Simulation summary

r2SCAN run on N_O defect near the interface between amorphous Al₂O₃ and the amorphous InGa₃Zn₂O₈ beneath it, 6.3 Å into the a-InGa₃Zn₂O₈ from interface 1 (remark: one site in one model; a metastable level in HSE06; the glass itself may hold the carrier; includes a wider rearrangement of the stack; its depth differs with its charge; the same calculation in HSE06 missed its lab check) finished: transition level above valence band of amorphous InGa3Zn2O8 (+2/+1) = 1.21 eV